First-principles data

| formula | space group | theory | result |
|---|---|---|---|
| Hg3ZnSe2STe | No. 8 | TPSSh | calculated E_gap 0.34 eV |
| W2NbRu2Cu | No. 99 | PET-OMat-S (machine-learned potential) | formation energy 0.11 eV atom⁻¹ |
| Cd4ZnSTe4 | No. 160 | HSE06 | calculated lowest direct bandgap 1.141 eV; hole effective mass (harmonic mean over directions) 0.259 mₑ |
| Sn3Zn2SeSTe3 | No. 8 | HSE06 | formation energy -0.39 eV atom⁻¹ |